| formula | functional | energy from the start [eV] |
|---|---|---|
| Si: the Si(001) surface with 1 B, 1 P and 1 H added, and 1 Si removed, structure 84df16 | PBEsol | -1.40 |
| InSe: monolayer InSe with 3 S added and 1 Se removed, structure 7b4e70 | PBEsol | 0.12 |
| BN: monolayer hexagonal BN with 3 C added and 2 N removed, structure ee7542 | DFT (r2SCAN) | -5.03 |
| HfO2: monoclinic HfO2 with 2 Al added, and 2 Hf and 1 O removed, structure 0f2a97 | PBEsol | -0.43 |
| GaN(101̄0) surface with an additional 1 O and 3 H (configuration 216417) | PBEsol | -0.21 |
| SiO2: α-quartz with 2 H added, in charge state +2, structure f88572 | PBEsol | -0.02 |
| MgO: MgO with 1 B, 1 C and 1 H added, and 1 O removed, in charge state +2, structure 56b2bd | PBEsol | 2.85 |
| SiC: 4H-SiC with 3 Cl and 1 Si added, in charge state +2, structure 3f28f6 | PBEsol | -2.39 |